Calculations on ordered Zn₀.₅Cd₀.₅As₄ in P1̄, No. 2 with HSE06 (remark: doubtful: it includes the strain energy of another functional's geometry) yield an excess enthalpy over a mechanical mixture of P21/c CdAs₄ and P21/c ZnAs₄ of 1.931 meV/atom.